Sn replacing Mg (SnMg) (next to 12 Cu, 1 In and 3 Mg) in Mg$_{3}$Cu$_{8}$In in P3m1 (1 out of 9) was studied in PBEsol, where its substitution energy E$_{sub}$ equals 0.2 eV.
Y4ScS4 in I4/m was studied in r²SCAN+SOC, where its density of states N(E) averaged over approximately E$_{F}$ ± 0.2 eV equals 0.617 states/eV per atom.
a Li$_{3}$ClI$_{2}$(100) slab in Imm2 (d$_{slab}$ = 6.4 Å) was studied in r²SCAN, where its surface energy per unit area equals 0.2 J m-2.
Cd replacing Ga (CdGa) in pentamagnesium digallide in C2/c (1 out of 8) was studied in r²SCAN, where its substitution energy E$_{sub}$ equals 0.4 eV.
A neutral N interstitial defect ($\mathrm{N_{i}}$) in TiTaAl$_{4}$ in I$\bar{4}$m2 (24 atoms per supercell, pure elements as reference) was studied in PBEsol, where its formation energy equals -1.0 eV.
a Sc$_{2}$N(001) slab in I4$_{1}$/amd (d$_{slab}$ = 9.5 Å) was studied in r²SCAN, where its mean nearest-neighbor separation equals 2.204 Å, its slab thickness d between the centres of the outermost atoms equals 7.422 Å and its minimum atomic pair distance r$_{min}$ equals 2.181 Å.
As replacing P (AsP) (site 5 of 6) in GaAl$_{6}$NP$_{6}$ in Cm (1 out of 18) was studied in HSE06, where its computed largest eigenvalue gap in the neighborhood of the Fermi level equals 1.553 eV and its computed HOMO-LUMO gap equals 1.553 eV.
Within PBEsol+D3, the (11-20) surface of Cd5SSe3Te in R3m (6.5 Å film) is found to have an electron affinity (EA) of 3.9 eV.
SrTe$_{2}$ in C2/c was studied in AFQMC, where its cohesive energy equals 3.407 eV per atom.
a Ni$_{2}$Cu$_{7}$(10$\bar{1}$0) slab in P$\bar{3}$1m (d$_{slab}$ = 15.0 Å) was studied in HSE06, where its density of states N(E) averaged over approximately E$_{F}$ ± 0.2 eV equals 0.302 states/eV per atom.
Within r²SCAN, Ga replacing Fe (GaFe) in rhombohedral bismuth iron oxide (1 out of 8) is found to have a net spin magnetic moment per cell of 5 Bohr magnetons and a largest atomic spin magnetic moment of 3.908 Bohr magnetons.
Within PBEsol+SOC, Au replacing Mg (AuMg) in MgBi$_{2}$O$_{6}$ in P4$_{2}$/mnm (1 out of 4) is found to have a largest atomic spin magnetic moment of 0.366 Bohr magnetons and a maximum absolute local orbital moment of 0.089 Bohr magnetons.
Within r²SCAN+rVV10, a V$_{4}$W$_{3}$Mn(110) slab in P4/mmm (d$_{slab}$ = 4.2 Å) is found to have a density of states N(E) averaged over approximately E$_{F}$ ± 0.2 eV of 1.400 states/eV per atom.
A neutral S-site vacancy (VS) (site 3 of 3) in Pb$_{3}$Cd$_{2}$S$_{5}$ in C2/m (30-atom supercell) was studied in TPSSh, where its computed largest eigenvalue gap in the neighborhood of the Fermi level equals 0.860 eV and its computed HOMO-LUMO gap equals 0.860 eV.
BaIr2Sn2 in Cmme was studied in r²SCAN-L, where its density of states N(E) averaged over approximately E$_{F}$ ± 0.4 eV equals 0.594 states/eV per atom.
Hf3ZrCr2Mn6 in R3m was studied in r²SCAN (remark: doubtful: it includes the strain energy of another functional's geometry), where its enthalpy of formation equals -0.1 eV per atom.
A neutral Ni vacancy (site 1 of 4) in Zr2CoNi9 in P4/mmm (48-atom cell) was studied in r²SCAN, where its avg. 1NN radial relaxation around the defect (+ outward, − inward) equals -0.040 Å and its maximum displacement of a host atom from its unrelaxed position equals 0.069 Å.
Within r²SCAN+D4, a neutral H interstitial defect ($\mathrm{H_{i}}$) in InGa$_{3}$P$_{3}$As in Amm2 (32 atoms per supercell, pure elements as reference) is found to have a formation energy of 2.0 eV.
Within PBEsol, Mg substituting for Cu in YCu3Se3 in R-3 (1 in 12) is found to have a substitution energy E$_{sub}$ of -0.1 eV.
Within MACE-MPA-0 (machine-learned potential), neutral La on the Mg site (LaMg) (14-fold site) in Mg$_{3}$La$_{4}$Ag in P4/mmm (32 atoms per supercell, pure elements as reference) is found to have a formation energy of 0.6 eV.
Sc$_{2}$FeC$_{2}$ in C2/m was studied in SevenNet-l3i5 (machine-learned potential), where its enthalpy of formation equals -0.5 eV per atom.
Neutral In on the Al site (InAl) (site 1 of 2) in InGa$_{5}$Al$_{2}$Sb$_{8}$ in P1 (32 atoms per supercell, pure elements as reference) was studied in PBEsol, where its formation energy equals 0.2 eV.
In replacing Mg (InMg) (12-fold site) in Mg$_{2}$Rh in P$\bar{6}$2m (1 out of 18) was studied in r²SCAN, where its density of states N(E) averaged over approximately E$_{F}$ ± 0.4 eV equals 0.331 states/eV per atom.
The (110) surface of RuO2 in P42/mnm (9.5 Å film) was studied in HSEsol, where its density of states N(E) averaged over approximately E$_{F}$ ± 0.2 eV equals 0.469 states/eV per atom.